Simulation summary

NaIBr2(11-20) surface [P63/mmc], 6.9 Å slab by PET-OMat-S (machine-learned potential) => surface energy σ 0.07 J/m^2
CaYAuSn(110) surface [F-43m], 12.9 Å slab by optB88-vdW (remark: doubtful: it includes the strain energy of another functional's geometry) => surface energy σ 0.81 J/m^2
Ti5C4O(001) surface [Immm], 15.2 Å slab by BEEF-vdW (remark: doubtful: it includes the strain energy of another functional's geometry) => surface energy σ 3.38 J/m^2
Au2Ag3In2(001) surface [C2/m], 13.1 Å slab by r²SCAN+SOC (remark: doubtful: it includes the strain energy of another functional's geometry) => surface energy σ 0.77 J/m^2
Rh5Ge2Si(100) surface [Pbam], 13.4 Å slab by HSE06 hybrid DFT (remark: doubtful: it includes the strain energy of another functional's geometry) => surface energy σ 1.82 J/m^2
Mg4RhCu(100) surface [I422], 6.3 Å slab by rMS-RPBEl (remark: doubtful: it includes the strain energy of another functional's geometry) => surface energy σ 1.29 J/m^2
InAlAsSb(110) surface [Pmn21], 3.7 Å slab by DFT-LDA (remark: doubtful: it includes the strain energy of another functional's geometry) => surface energy σ 0.55 J/m^2
RbSnCl3(100) surface [P21/m], 22.0 Å slab by HSE06 hybrid DFT => surface energy σ 0.09 J/m^2